Computed values

| crystal | system | theory | remark | result |
|---|---|---|---|---|
| a-ZrO$_{2}$/a-Al$_{2}$O$_{3}$ stack | Zr atom (bonded to 5 O at 2.01 to 2.19 Å and 1 Al at 3.15 Å; 2.1 Å from the defect's centre; 1.0 Å into the amorphous ZrO2 from the interface) at an O vacancy (charge 0; 0.1 Å into the amorphous Al2O3 from the interface) in a stack | PBEsol ΔSCF on HSE06 geometries | atoms' shifts narrowly missed their lab check; one small model of the interface | Zr 3d CLS vs. mean BE inside defect-free a-ZrO$_{2}$ -0.48 eV; initial-state Zr 3d CLS vs. the mean line of the defect-free a-ZrO$_{2}$ interior -0.16 eV; screening contribution to the Zr 3d binding-energy shift with respect to the average inside the a-ZrO$_{2}$ without the defect -0.32 eV |
| monoclinic ZrO$_{2}$(010) sandwiched between TiN(001) electrodes with an excess of 5.5 O atoms/nm² | Zr atom (bonded to 6 O at 2.04 to 2.26 Å and 1 F at 2.21 Å; bonded to the added F; 3.4 Å into the monoclinic ZrO2(010) from the electrode's outer plane) at interstitial F (2.1 Å into the monoclinic ZrO2(010) from the electrode's outer plane) in a stack | r2SCAN ΔSCF | atoms' shifts narrowly missed their lab check; one small model of the interface; includes a wider rearrangement of the stack; without the defect, a final state screened by an electron from the metal, up to 1 eV under the poorly screened one; a final state screened by an electron from the metal, up to 1 eV under the poorly screened one | Zr 3d CLS vs. the same atom with the defect absent 0.28 eV |
| orthorhombic Hf$_{0.5}$Zr$_{0.5}$O$_{2}$(100) slab supported on non-crystalline SiO$_{2}$ | Zr atom (bonded to 6 O at 2.05 to 2.22 Å and 1 Cl at 2.40 Å; bonded to the added Cl; 1.7 Å into the orthorhombic Hf0.5Zr0.5O2 from the interface) at an O vacancy with added Cl (charge +1; 0.6 Å into the orthorhombic Hf0.5Zr0.5O2 from the interface) in a stack | HSE06 ΔSCF | atoms' shifts narrowly missed their lab check; one small model of the interface; the alloy is an ordered stand-in | Zr 3d core-level binding-energy shift relative to the mean line inside the defect-free orthorhombic Hf$_{0.5}$Zr$_{0.5}$O$_{2}$ 0.09 eV |
| orthorhombic Hf0.5Zr0.5O2 between TiN(111) electrodes with 5.6 more O per nm² | Zr atom (bonded to 6 O at 2.05 to 2.26 Å and 1 F at 2.25 Å; bonded to the added F; 3.0 Å into the orthorhombic Hf0.5Zr0.5O2 from the electrode's outer plane that the polarization points away from) at interstitial F (2.1 Å into the orthorhombic Hf0.5Zr0.5O2 from the electrode's outer plane that the polarization points away from) in a stack | LAK ΔSCF on r2SCAN geometries | atoms' shifts narrowly missed their lab check; one small model of the interface; the oxide has a head-to-head domain wall; without the defect, a final state screened by an electron from the metal, up to 1 eV under the poorly screened one; a final state screened by an electron from the metal, up to 1 eV under the poorly screened one | Zr 3d CLS vs. the same atom with the defect absent -0.02 eV |